Computed values

Ga2AlAsTe2Se (space group Cm) by r2SCAN+rVV10 → energy of formation -0.49 eV per atom
tetragonal magnesium cadmium zinc sulfide Mg2CdZn2S5 (space group I-4m2) by DFT-HSE06 → calculated least direct gap 3.36 eV, calculated band gap with spin-orbit coupling 3.33 eV, density 3.40 g/cm³, energy above competing phases 20 meV/atom